Computed values

We ran harmonic transition-state theory on r2SCAN+rVV10//rev-vdW-DF2 on the reaction Mo(CH2CHCH2)Cp(CO)* → MoCp(CO)* + CH2CHCH2* on Mo(110) (remark: the same calculation in rev-vdW-DF2 missed its lab check on barriers; close to its periodic image, so may depend on the cell's size) and found that its log10 of the backward rate constant in s⁻¹ (300 °C, per site at unit coverages) is 4.2.

We ran harmonic transition-state theory on r2SCAN+rVV10//rev-vdW-DF2 on the elementary step SiBrCH3* + * → SiCH3* + Br* on tetragonal MoSi2(112) with Si termination (remark: the same calculation in rev-vdW-DF2 missed its lab check on barriers; the surface itself rearranges) and found that its log10 of the backward rate constant in s⁻¹ (300 °C, per site at unit coverages) is 6.4.